First-principles data

* amorphous InGaZnO4 (cooled at 270 K/ps), Zn atom (bonded to 4 O; 2.01 Å from the defect) at an O vacancy (charge +2; the missing O was bonded to 1 In, 1 Ga and 1 Zn; nearest metals In at 1.9 Å, Zn at 2.0 Å, Ga at 2.5 Å, Ga at 3.1 Å and Ga at 3.3 Å): r2SCAN (remark: such values missed their lab check; a learned potential made the glass) nuclear quadrupole coupling constant C_Q of ⁶⁷Zn -22.2 MHz, asymmetry ηQ of the quadrupole coupling tensor 0.84
* methylated amorphous SiO2 (a model of SiOCH), with 2.8 Si-CH3 and 1.4 OH per nm², reaction [CHO2]* + Ru(EtCp)2 → EtCp* + [CHO2]Ru(EtCp) (Ru(EtCp)2 = bis(ethylcyclopentadienyl)ruthenium) at a full inhibitor layer of HCOOH (bound by HCOOH + OH* → CHO2* + H2O; 1.4 per nm²), 1.45 nm² cell: ωB97M-V//r2SCAN+rVV10 (remark: not checked against measurements; from a constrained structure, not a true saddle; one patch of a glass that a learned potential made; the slab may have a lower form) transition-state energy relative to the separated reactants 2.89 eV, activation barrier from the adsorbed state 3.66 eV